First-principles data

PBE gives Ge3Sn (Cm) a mean distance d_avg of the 4 nearest atoms from the Sn site of 2.653 Å.